At the ωB97X-D3(BJ) level, gaseous NbF4(NCO)⁻ (doublet, anion of: tetrafluoro(isocyanato)niobium) shows a maximum F–Nb–N valence angle of 177 °.